DFT results

Formula & Case & Theory & Remark & Result \\
\hline
Ga-Zn-O in the amorphous phase (Ga:Zn at. ratio 5:1) & Ga atom (neighbours O at 1.82, 1.83, 1.84 and 1.93 Å; nearest metal Ga at 3.05 Å; 2.35 Å from the defect) at an O vacancy (charge +2; the missing O was bonded to 2 Ga and 1 Zn; nearest metals Ga at 1.6 Å, Ga at 2.4 Å, Zn at 2.8 Å, Ga at 3.4 Å and Ga at 3.6 Å) & LAK on r2SCAN geometries & such values missed their lab check; a learned potential made the glass & ⁷¹Ga C_Q 22.7 MHz; asymmetry parameter η of the electric field gradient tensor 0.43 \\
Ga-Zn-O in the amorphous phase (Ga:Zn at. ratio 2:1) & Ga atom (bonded to 4 O at 1.85 to 1.91 Å), defect-free, quenched sample 8 & DFT (r2SCAN) & such values missed their lab check; a learned potential made the glass & ⁷¹Ga C_Q 23.1 MHz; asymmetry parameter η of the electric field gradient tensor 0.06 \\
Ga$_{2}$O$_{3}$ in the amorphous state & Ga atom (bonded to 5 O; 2.91 Å from the defect) at interstitial H (charge +1; as a hydroxyl; nearest metals Ga at 2.5 Å, Ga at 2.5 Å, Ga at 2.7 Å, Ga at 2.9 Å and Ga at 3.1 Å) & DFT (r2SCAN) & such values missed their lab check; a learned potential made the glass & ⁷¹Ga C_Q -20.6 MHz; asymmetry parameter η of the electric field gradient tensor 0.03 \\
In-Ga-O in the amorphous phase (In:Ga at. ratio 1:5) & Ga atom (bonded to 4 O; 3.77 Å from the defect) at interstitial H (charge +1; as a hydroxyl; nearest metals Ga at 2.3 Å, Ga at 2.5 Å, In at 2.5 Å, Ga at 2.6 Å and Ga at 3.0 Å) & HSE06 on r2SCAN geometries & such values missed their lab check; a learned potential made the glass & ⁷¹Ga C_Q -18.9 MHz \\